| compound | case | functional | remark | TS energy shift, covered minus clean surface, gas-referenced [eV] |
|---|---|---|---|---|
| the reaction NH3* → NH2* + H* on Ru(0001) precovered with 1.3 PhEt per nm² | 1.59 nm² cell, PhEt: ethylbenzene | optB88-vdW//rev-vdW-DF2 | the same calculation in rev-vdW-DF2 missed its lab check on clean surfaces' barriers; the clean surface's cell may differ in width | 0.29 |
| HCOOH* → COOH* + H* on Cp-precovered Mo(110) (2.3 Cp/nm²) | 1.75 nm² cell | rev-vdW-DF2 | this method missed its lab check on clean surfaces' barriers; the clean surface's cell may differ in width | -0.05 |